First-principles data

## amorphous InGaZnO₄, O atom (bonded to 1 In, 2 Ga and 1 Zn; to 1 In and 2 Ga without the defect; 2.90 Å from the defect) at interstitial H (charge -1; as H on metal; nearest metals In at 2.1 Å, In at 2.1 Å, Zn at 2.7 Å, Ga at 2.7 Å and In at 2.7 Å)
LAK on r2SCAN geometries results
remark: such values missed their lab check; a learned potential made the glass; usually not the lowest form at this charge; the sign means little, as η is near 1
quadrupole coupling C_Q of ¹⁷O: -3.70 MHz